Simulation summary

α-quartz SiO<sub>2</sub> (space group P3<sub>2</sub>21), Ga<sub>Si</sub>-B<sub>Si</sub>, charge -1, spin 1/2, about C1 symmetry, nucleus: O with 1 B at 1.44 Å and 1 Si at 1.60 Å, 2.31 Å from the atom with the most spin by HSE06 => ¹⁷O principal hyperfine coupling constant (smallest in magnitude) 7.93 MHz, ¹⁷O principal hyperfine coupling constant (middle by magnitude) 8.42 MHz, largest-magnitude principal value of the ¹⁷O hyperfine tensor -27.3 MHz, core-polarisation term of the isotropic ¹⁷O HFCC 9.65 MHz
monoclinic HfO2 (space group P21/c), W on Hf's site, charge -1, spin 3/2, about C1 symmetry, nucleus: O with 3 Hf at 2.12 to 2.26 Å and 1 W at 2.22 Å, 2.22 Å from the atom with the most spin by HSE06 => ¹⁷O principal hyperfine coupling constant (smallest in magnitude) 0.12 MHz, ¹⁷O principal hyperfine coupling constant (middle by magnitude) -4.02 MHz, largest-magnitude principal value of the ¹⁷O hyperfine tensor -4.89 MHz, core-polarisation term of the isotropic ¹⁷O HFCC 1.13 MHz
wurtzite ZnO (space group P63mc), Au on Zn's site, charge +2, spin 1/2, about Cs symmetry, nucleus: O with 3 Zn at 1.95 to 2.06 Å and 1 Au at 2.01 Å, 3.48 Å from the atom with the most spin, mean of 2 alike by HSE06 => ¹⁷O principal hyperfine coupling constant (smallest in magnitude) 4.23 MHz, ¹⁷O principal hyperfine coupling constant (middle by magnitude) 6.48 MHz, largest-magnitude principal value of the ¹⁷O hyperfine tensor -22.8 MHz, core-polarisation term of the isotropic ¹⁷O HFCC 6.87 MHz
sapphire (Al<sub>2</sub>O<sub>3</sub>), C<sub>i</sub> center, charge +3, spin 1/2, about C1 symmetry, nucleus: O with 1 C at 1.37 Å and 3 Al at 1.95 to 2.24 Å, 1.37 Å from the atom with the most spin by HSE06 (remark: a lower, rearranged state exists) => ¹⁷O principal hyperfine coupling constant (smallest in magnitude) -10.8 MHz, ¹⁷O principal hyperfine coupling constant (middle by magnitude) -12.4 MHz, largest-magnitude principal value of the ¹⁷O hyperfine tensor -55.2 MHz, core-polarisation term of the isotropic ¹⁷O HFCC 9.54 MHz
indium gallium zinc oxide InGaZnO<sub>4</sub> (space group P2/m), Ag<sub>Ga</sub> center, Ga and Zn ordered in rows, charge -1, spin 1/2, about Cs symmetry, nucleus: O with 1 Ga at 1.90 Å, 2 Zn at 2.02 Å and 1 Ag at 2.15 Å, 2.15 Å from the atom with the most spin by HSE06 => ¹⁷O principal hyperfine coupling constant (smallest in magnitude) -26.8 MHz, ¹⁷O principal hyperfine coupling constant (middle by magnitude) -26.8 MHz, largest-magnitude principal value of the ¹⁷O hyperfine tensor -113 MHz, core-polarisation term of the isotropic ¹⁷O HFCC 24.3 MHz